Calculated properties

Crystal & Space group & Case & Theory & DOS within ~0.2 eV of E_F [states/eV per atom] & Energy relative to the unstrained structure [meV atom⁻¹] & Average in-plane stress (tensile positive) [GPa] \\
\hline
AlGa₂Sb₃ & C2/m & -1% biaxial strain in the (001) plane & DFT (PBEsol) & 0.352 & 2.093 & -1.423 \\
Cu₂GeTe₃ & Imm2 & +2% biaxial strain in the (100) plane, other dimensions held & DFT (PBEsol) & 0.199 & 7.710 & 2.344 \\